Si-Si bond oxidation of SiH₃-SiH₃ (silicon cluster model) by H₂O₂ in aqueous solution, 2 further explicit waters, etchant at 1 mol/L, multistep oxidation by LC-ωPBE-D3(BJ)/SMD//B3LYP-D4 (remark: this method missed its lab check; the change with temperature is unreliable) → log10 k (Eyring, per bond, k in s⁻¹, 80 °C, 1 M etchant) -7.9